Simulation summary

formula; space group; case; theory; remark; E_surf [J/m^2]
tetragonal BiIn2Ti5(100) surface; I4/mmm, #139; 10.4 Å film; HISS; doubtful: it includes the strain energy of another functional's geometry; 1.53